DFT results

1. NaGa(BO3)F (space group P-6, #174): r2SCAN+rVV10 magnetic moment 0.0 Bohr magnetons per atom